Crystal	Case	Functional	Remark	Result
bare, unpassivated (001) surface of the monoclinic polymorph of HfO2	surface Hf atom (bonded to 4 O, and to N of the adsorbate; 0.6 Å below the adsorbate-free surface's top heavy atom) beside intact adsorbed SiMe3(NMe2), surface concentration Γ = 0.95 nm⁻²	r2SCAN ΔSCF on r2SCAN+rVV10 geometries	its lab check passed, but had no case like this; the surface is metastable, as it has a lower form; a bond of the surface opens; less sure for a transition metal in a compound	core-level Hf 4f7/2 binding-energy shift (relative to the substrate's own line) 0.03 eV; initial-state part of the Hf 4f7/2 shift (relative to the substrate's own line) -0.03 eV; final-state (screening) part of the Hf 4f7/2 shift (relative to the substrate's own line) 0.06 eV
adsorbate-free Ru (0001) facet	Hf atom (bonded to 4 O, and to Ru of the surface) of intact adsorbed Hf(OtBu)4, surface concentration Γ = 0.63 nm⁻²	r2SCAN ΔSCF on r2SCAN+rVV10 geometries	not checked against measurements; less sure for a transition metal in a compound	core-level Hf 4f7/2 binding-energy shift (relative to Hf bonded to 4 O in gaseous Hf(OtBu)4, after adding the adsorbate-free surface's work function) -0.69 eV; initial-state part of the Hf 4f7/2 shift (relative to Hf bonded to 4 O in gaseous Hf(OtBu)4, after adding the adsorbate-free surface's work function) 1.86 eV; final-state (screening) part of the Hf 4f7/2 shift (relative to Hf bonded to 4 O in gaseous Hf(OtBu)4, after adding the adsorbate-free surface's work function) -2.55 eV
amorphous InGaZnO4 with a surface OH density of 6.9 nm⁻²	Hf atom (in C6H17HfN2O; bonded to O and 2 N, and to 3 O of the surface) of the adsorbed product of the step O-Hf(NEtMe)3* + H2O → O-Hf(NEtMe)2(OH)* + HNEtMe (earlier: Hf(NEtMe)4 binds at O-H and loses NEtMe as HNEtMe), surface concentration Γ = 0.86 nm⁻²	HSE06 ΔSCF on r2SCAN+rVV10 geometries	not checked against measurements; one small patch, and a learned potential made the glass; the surface is metastable, as it has a lower form; the product may have lower forms; less sure for a transition metal in a compound	core-level Hf 4f7/2 binding-energy shift (relative to Hf bonded to 4 N in gaseous Hf(NEtMe)4) 0.28 eV
amorphous Ta2O5 with a surface OH density of 4.7 nm⁻²	Hf atom (in C6H17HfN2O; bonded to 2 N and O, and to 2 O of the surface) of the adsorbed product of the step O-Hf(NEtMe)3* + H2O → O-Hf(NEtMe)2(OH)* + HNEtMe (earlier: Hf(NEtMe)4 binds at O-H and loses NEtMe as HNEtMe), surface concentration Γ = 0.79 nm⁻²	r2SCAN ΔSCF on r2SCAN+rVV10 geometries	not checked against measurements; one small patch, and a learned potential made the glass; the surface is metastable, as it has a lower form; the product may have lower forms; less sure for a transition metal in a compound	core-level Hf 4f7/2 binding-energy shift (relative to Hf bonded to 4 N in gaseous Hf(NEtMe)4) 0.31 eV; initial-state part of the Hf 4f7/2 shift (relative to Hf bonded to 4 N in gaseous Hf(NEtMe)4) 0.92 eV; final-state (screening) part of the Hf 4f7/2 shift (relative to Hf bonded to 4 N in gaseous Hf(NEtMe)4) -0.61 eV
zinc-blende ZnS(110), with one H2S for each top Zn, a third of them split into SH and H	Hf atom (in Cl4Hf; bonded to 4 Cl, and to 2 S of the surface) of reacted HfCl4 (turned into Cl4H2HfS (with H2S from the slab, on S and Zn)), coverage 0.82 per nm²	HSE06 ΔSCF on r2SCAN+rVV10 geometries	not checked against measurements; the surface is metastable, as it has a lower form; other products may be lower; less sure, as electrons probably drifted into a level that the hole pulls down; less sure for a transition metal in a compound	core-level Hf 4f7/2 binding-energy shift (relative to Hf bonded to 4 Cl in gaseous HfCl4) -2.11 eV